{"compound": "low-cristobalite SiO2(101) with 4.9 single silanol groups per square nanometre", "system": "reaction O-Si(nPr)Cl2* + H2O → O-SiCl2(OH)* + C3H8 (co-reactant's ligand exchange; following O-H* + Si(nPr)Cl3 → O-Si(nPr)Cl2* + HCl; the grafted Si is bonded to one O of the surface), surface supercell of 1.63 nm²", "method": "transition-state theory on HSE06-D3(BJ)//r2SCAN+rVV10", "remark": "r2SCAN+rVV10 missed its lab check on barriers; a higher saddle may lie on the way", "log10 of the number of barrier crossings per second per free site from the gas at 1 Torr, 100 °C": -19.8, "log10 of the number of barrier crossings per second per free site from the gas at 1 Torr, 200 °C": -15.3, "log10 of the number of barrier crossings per second per free site from the gas at 1 Torr, 300 °C": -12.5, "log10 of the number of barrier crossings per second per free site from the gas at 1 Torr, 400 °C": -10.4, "log10(k/s⁻¹) from the adsorbed state at 100 °C": -18.2, "log10(k/s⁻¹) from the adsorbed state at 200 °C": -12.0}
{"compound": "Si(100)-(2×1), with one H on each dimer atom", "system": "etch step (*Si)2(*SiH)SiH + HF(g) → (*Si)2SiHF + *SiH2 (HF breaking the Si-Si dimer bond), 1.18 nm² cell", "method": "transition-state theory on ωB97M-V//r2SCAN+rVV10 with a CCSD(T) cluster correction", "remark": "r2SCAN+rVV10 missed its lab check on barriers", "common logarithm of the reaction frequency per free site in s⁻¹ at 25 °C, gas supplied at 1 Torr": -23.8, "common logarithm of the reaction frequency per free site in s⁻¹ at 250 °C, gas supplied at 1 Torr": -12.1, "common logarithm of the reaction frequency per free site in s⁻¹ at 600 °C, gas supplied at 1 Torr": -5.8, "log10(k/s⁻¹) from the adsorbed state at 25 °C": -17.4, "log10(k/s⁻¹) from the adsorbed state at 250 °C": -4.7}